Simulation summary

| Formula | Space group | Functional | Atomic volume [Å^3/atom] |
|---|---|---|---|
| TiRuRhTl | F-43m | PET-OMat-S (machine-learned potential) | 16 |
| Pb5MgSe6 | C2/m, monoclinic | GFN1-xTB (tight binding) | 25 |